First-principles data

a-InGaZnO (In:Ga:Zn = 4:1:1), In atom (bonded to 5 O; to 6 O without the defect; 2.28 Å from the defect) at an O vacancy (charge +2; the missing O was bonded to 4 In; nearest metals In at 2.3 Å, In at 2.3 Å, In at 2.5 Å, In at 2.6 Å and Ga at 3.7 Å) by r2SCAN (remark: not checked against measurements; a learned potential made the glass; without the cell's charged background, about 0.2 eV higher per unit of positive charge; with the core hole its sign may differ) → initial-state In 1s binding-energy shift (relative to its element's mean in the defect-free film) 0.52 eV, initial-state In 1s binding-energy shift (relative to the same atom without the defect) 0.67 eV
Ti(SiH3)4⁻(g) → Ti(SiH3)3⁻(g) + SiH3(g) by ωB97M-V//ωB97X-D3(BJ) (remark: not checked against measurements; unsure, as CCSD(T) disagrees) → dissociation energy at 0 K 1.96 eV
Ta-doped Σ11(113)[1-10] symmetric tilt grain boundary in bcc Mo, substituting for Mo, 3.04 solute atoms per nm² by r2SCAN + Landauer transport (remark: this method missed its lab check on pure metals' clean boundaries; may not be converged) → specific resistance added to the clean boundary's -0.021 fΩ m², specific resistance 0.837 fΩ m², mean electron reflection probability 50.5 %, Landauer conductance per area 0.6036 ×10¹⁵ S/m²
H2 adsorbed on Ir(111) already carrying 15.5 Zn adatoms per square nanometre, 1.03 nm² cell by rev-vdW-DF2 → net Bader charge on the adsorbate -0.01 e, work function change on adsorption -0.01 eV, highest harmonic wavenumber of the adsorbate 4283 cm-1
a-InGaZnO (In:Ga:Zn = 3:1:1), H atom (neighbours In at 1.82 Å (which has 4 O), In at 1.99 Å (5 O); nearest O at 2.92 and 2.93 Å) at an O vacancy holding two H (charge +2; as one H on metal and a hydroxyl; the missing O was bonded to 3 In; nearest metals In at 1.8 Å, In at 2.5 Å, In at 2.7 Å, Zn at 3.3 Å and In at 3.5 Å) by HSE06 on r2SCAN geometries (remark: such values missed their lab check, which had only other elements; a learned potential made the glass) → quadrupole coupling C_Q of ²H 0.061 MHz, field-gradient asymmetry η 0.23
interstitial O in amorphous InGaZnO4 of low density (4.75 g/cm³), at a site where it rests at charge 0 as a peroxide ion, with O bonded to Zn at 1.95 Å, In at 2.15 Å, and O bonded to Zn at 2.12 Å, In at 2.29 Å, In at 2.31 Å, Fermi level at the conduction band minimum, against ½O2 by HSE06 (remark: a learned potential made the glass; not checked against measurements, and a related check on crystals missed; one site in one model) → formation energy (charge 0) 0.96 eV, formation energy (charge -2) -1.16 eV
amorphous HfO2 between Ti3AlC(001) electrodes, C atom (bonded to 6 Ti at 2.07 to 2.12 Å; 2.0 Å into the electrode from the electrode's outer plane) in a stack by PBEsol ΔSCF on r2SCAN geometries (remark: atoms' shifts narrowly missed their lab check; one small model of the interface; the stack's own moments are left out) → core-level C 1s binding energy (from the Fermi level, calibrated to one measured line) 282.45 eV, core-level C 1s binding-energy shift (relative to the mean line inside the electrode) 0.00 eV, initial-state part of the C 1s shift (relative to the mean line inside the electrode) 0.00 eV, final-state (screening) part of the C 1s shift (relative to the mean line inside the electrode) 0.00 eV
clean RuAl(110) with adsorbed HCOOH, coverage 1.00 per nm², reacted: split into CHO2 (on Al and Ru) and H (on Ru), 1 C-H bond opened by vdW-DF2 (remark: the same calculation in r2SCAN+rVV10 missed its lab check; other products may be lower) → reactive adsorption energy from the gas (negative if exothermic) -0.88 eV
ZB indium monophosphide, I replacing P by r2SCAN+rVV10 with HSE06 band edges → highest stable charge 2 e, lowest stable charge 0.00 e
adsorbate-free Ru(0001), band of the C-C stretch of CH bonded to two C and Ru (mixed with the bend of CH bonded to two C and Ru; the 3rd highest in wavenumber of 4 such; one mode per cell) at the reacting site after the step aniline → NHPh* + H* (aniline dissociates at a bond to H), 1.0 nm² cell by rev-vdW-DF2 (remark: the product may have lower forms) → mean length of the stretching bonds 1.441 Å
reorganized amorphous SiO2 surface with fluorine after HF adsorption to a coverage of 2.8 nm⁻², 1.45 nm² cell by r2SCAN+rVV10 (remark: a rebuilt layer, which a real surface needn't reach; one patch of a glass that a learned potential made) → shift of the vacuum level from the unmodified surface (against the potential deep in the slab) -0.50 eV
wurtzite AlN with O on 12.5% of the anion sites and compensating vacancies on 4.17% of the cation sites, stress-free, Al46N42O6 cell by HSE06 on r2SCAN+rVV10 geometries (remark: this method missed its lab check) → computed band gap (counting any defect levels) 4.5 eV
Si(100)-(2×1):H,OH with one of each on every dimer and all OH along the same edge of the row, C atom (in C6H10; bonded to 3 H and C; one of 2 alike) of reacted 3-hexyne (inserted into a surface Si-Si bond), coverage 0.85 per nm² by r2SCAN+rVV10 (remark: other products may be lower) → bond length C-H 1.09 Å, bond length C-C 1.53 Å, height above the adsorbate-free surface's top heavy atom 2.0 Å
aluminium nitride [P63mc, hexagonal], N vacancy at the threading screw (c-type) dislocation, Burgers vector [0001], line along [0001], lowest core structure found, one defect per 10.0 Å of line by HSE06 on r2SCAN geometries (remark: the same calculation in r2SCAN missed its lab check in Si) → binding energy to the dislocation (positive if they attract, charge +1) 3.58 eV, binding energy to the dislocation (positive if they attract, charge 0) 4.52 eV, binding energy to the dislocation (positive if they attract, charge -1) 5.93 eV
Co(cyclo[CCHCHCHCH]) adsorbed on Co/Si-terminated CoSi(100) precovered with 13.7 Si per nm², 1.17 nm² cell by rev-vdW-DF2 (remark: the surface itself rearranges) → shortest bond from adsorbate Co to surface Si 2.22 Å, shortest bond from adsorbate C to surface Si 1.89 Å, longest Co-C bond length within the adsorbate 2.13 Å, longest C-C bond length within the adsorbate 1.45 Å
reaction Ti(C6H6)2(g) + 3/2 [AlI3]2(g) + 9/2 H2(g) → Al3Ti(s) + 2 C6H6(g) + 9 HI(g) by RPBE//rev-vdW-DF2 (remark: this method missed its lab check, putting depositions too far uphill) → electronic reaction energy 6.97 eV, reaction free energy with each gas at 1 bar (200 °C) 3.92 eV, reaction free energy with each gas at 1 bar (300 °C) 3.34 eV, reaction free energy with each gas at 1 bar (400 °C) 2.78 eV
post-reaction complex of the ligand exchange AlH(CH3)2 + AlCl3 → AlH(CH3)Cl + Al(CH3)Cl2 in the gas phase, singlet by ωB97X-D3(BJ) → Al-C distance (bond that the reaction forms) 1.92 Å, Al-C Mayer bond order (bond that the reaction forms) 1.16
gaseous LaCp2Me by PBE0-D3(BJ) → shortest La-C distance (centre to ligand) 2.487 Å, longest La-C distance (centre to ligand) 2.819 Å, intrinsic atomic orbital charge on the central La 1.15 e, Bader charge on the central La 1.86 e
amorphous In-Ga-Zn oxide (In:Ga:Zn = 2:1:1), O atom (bonded to 2 In and 1 Ga; 2.94 Å from the defect) at interstitial H (charge +1; as a hydroxyl; nearest metals Ga at 2.4 Å, In at 2.7 Å, In at 2.8 Å, Ga at 2.9 Å and Zn at 3.0 Å) by LAK on r2SCAN geometries (remark: such values missed their lab check; a learned potential made the glass) → quadrupole coupling C_Q of ¹⁷O 4.78 MHz
fluorine substituting for oxygen in amorphous indium gallium zinc oxide (In:Ga:Zn = 1:2:1), at an O site originally bonded to Ga at 1.95 Å, Ga at 1.98 Å, Zn at 2.03 Å, In at 2.16 Å, Fermi level at the conduction band minimum, against ½F2 and ½O2 by HSE06 (remark: a learned potential made the glass; not checked against measurements; one site in one model; includes a lasting rearrangement of the glass) → formation energy (charge +1) -0.81 eV
vacancy-compensated Gd-doped Pca2₁ ZrO2, Gd on 18.8% of cation sites and vacancies on 4.69% of O sites, stress-free, one quasi-random Zr26Gd6O61 cell by r2SCAN+rVV10 (remark: the polar phase is strongly distorted; a more distorted form of the stress-free polar phase is lower) → mean Bader charge of Gd 2.19 e, mean Bader charge of Zr 2.68 e, mean Bader charge of O -1.36 e
Si–N bond cleavage in Si(OH)3-N(CH3)2 (a cluster model of SiCN) by OH⁻ in aqueous solution, 3 further explicit waters, etchant at 1 mol/L, an alternative to the lowest path found, direct path with no adduct by ωB97M-V/C-PCM//B3LYP-D4 (remark: this method missed its lab check; ωB97M-V's Si-N barriers are far below those from measured etch rates) → Gibbs energy barrier at 25 °C (largest rise from the reactants or any minimum reached first) 56.6 kJ/mol
aqueous oxidation of the Si-H bond of Si(SiH3)3-H (a cluster model of silicon) by H2O2 with NH3, 3 further explicit waters, etchant at 1 mol/L, its parts already together, multistep oxidation by r2SCAN-D4/SMD//B3LYP-D4 (remark: this method missed its lab check) → Gibbs energy of the reactant complex relative to the separated reactants (25 °C) 33.5 kJ/mol, Gibbs energy of the first transition state relative to the separated reactants (Si-O forms, 25 °C) 64.1 kJ/mol, Gibbs energy of the intermediate relative to the separated reactants (adduct, 25 °C) 54.1 kJ/mol, Gibbs energy of the second transition state relative to the separated reactants (H-O forms, Si-H breaks and O-O breaks, 25 °C) 76.9 kJ/mol, Gibbs energy of the product complex relative to the separated reactants (25 °C) -381.2 kJ/mol
near-interface C dangling bond backed by three Si, SiO2 on the polar faces of 4H-SiC, model 3, 1.0 Å into the 4H-SiC from interface 2, the C face, (000-1), of 4H-SiC against SiO2 by r2SCAN (remark: one site in one model; shallow levels aren't counted) → stable charge with the Fermi level at the VBM of 4H-SiC 0.00 e, stable charge with the Fermi level at the CBM of 4H-SiC -1 e